Calculated properties

According to HSE06 ΔSCF on r²SCAN+rVV10 geometries, a C atom (in C6H18N3Zr; bonded to 3 H and N; one of 6 alike) of the adsorbed product of the step O-H* + Zr(NMe2)4 → O-Zr(NMe2)3* + HNMe2 on hydroxylated α-Al₂O₃(0001) (15.3 bridging OH/nm²) (coverage 0.73 × 10¹⁴ cm⁻²) (remark: not checked against measurements; the product may have lower forms) has a C 1s binding energy shift with respect to C bound to 3 H and one N in gas-phase TDMAZr of -1.62 eV.

According to DD-PBE0, hydrogen interstitial defect in amorphous In-Ga-Zn oxide of metal composition In:Ga:Zn = 4:2:3 (remark: a learned potential made the glass; not checked against measurements) has a std. dev. over samples of the (+1/-1) CTL (lowest-energy site per charge state, hydride sites only at charge -1) of 0.19 eV.

According to PBEsol (partly with r²SCAN force constants) + T-matrix and Boltzmann transport, Ti on C's site in 3C-SiC (space group F-43m) (charge +2, Ti relaxed off the site, like an interstitial beside a vacancy, no free-carrier scattering) (remark: the same calculation in r2SCAN missed its lab check on dopants that give free carriers; the defect's scattering is probably a little low; may not be converged in the phonon mesh; from a small supercell, whose images affect the defect strongly) has a concentration of defects at which the phonon thermal conductivity at 300 K falls by 10% of 2.2e+18 cm^-3 and a concentration of defects at which the phonon thermal conductivity at 300 K falls by 50% of 3.6e+19 cm^-3.

According to RPBE//rev-vdW-DF2, the surface reaction N₂H₄* + I* ⟶ NH₂NH* + HI* on the Mo(321) slab (remark: not checked against measurements) has a ΔEr (each adsorbed species calculated separately) of 1.43 eV.

At the r²SCAN ΔSCF level, an O atom (neighbours Ga at 1.82 Å (which has 4 O), Ga at 1.89 Å (4 O), Zn at 1.93 Å (4 O); 3.48 Å from the defect) at interstitial H (charge -1; as H on metal; nearest metals Zn at 1.7 Å, Zn at 1.7 Å, Zn at 2.8 Å, Ga at 2.8 Å and Zn at 3.1 Å) in amorphous gallium-zinc oxide (1:2 Ga:Zn) (remark: not checked against measurements; a learned potential made the glass; usually not the lowest form at this charge; without the cell's charged background, about 0.2 eV higher per unit of positive charge) shows a core-electron binding energy shift ΔCEBE of O 1s from the O mean in the defect-free film of 0.04 eV.

At the r²SCAN+rVV10 level, a free-standing (010) film of 6 cation layers cut from monoclinic (P21/c) ZrO2 (with 1 HF taken up on each face per 27 Å² cell) (remark: not checked against measurements; sensitive to the arrangement of H) shows an abs. face-to-face vacuum-level offset of 0.00 eV and an ionisation potential shift relative to the clean slab (measured from the bulk valence band maximum, averaged over the two faces) of -0.25 eV.

According to r²SCAN+rVV10, HCl/InP(110) (8.2 molecules nm⁻² adsorbed on the clean surface) (1.47 nm² surface cell) (remark: a rebuilt layer, which a real surface needn't reach; from a provisional projection) has an average ICOHP of the intact In–P back bonds before surface modification (lifted surface In bonded to 2 added Cl) of -5.07 eV and a mean ICOHP after surface treatment for the intact indium–phosphorus back bonds of a lifted surface In attached to 2 added Cl of -4.52 eV.

According to DD-RSH-CAM, Ta at the Sc position in ScAl₇N₈ (space group Cm) (ordered alloy) has a nearest-neighbour Ta–N distance, charge state +2 of 1.91 Å, an off-center displacement of Ta (charge state +2) of 0.01 Å, a nearest-neighbour Ta–N distance, charge state +1 of 1.94 Å, an off-center displacement of Ta (charge state +1) of 0.11 Å, a nearest-neighbour Ta–N distance, charge state 0 of 2.03 Å and an off-center displacement of Ta (charge state 0) of 0.24 Å.